Computed values

Al3 Hf1 [I4/mmm], unsupported (112) film with a thickness of 0.94 nm, made, Al3Ti-type (D0₂₂), slab of 4 atomic layers by PBEsol on rescaled r²SCAN geometries (remark: not checked against measurements) => E − E_bulk per atom at 0 K 0.379 eV/atom, excess energy normalized by the nominal surface area at 0 K 1.68 J m-2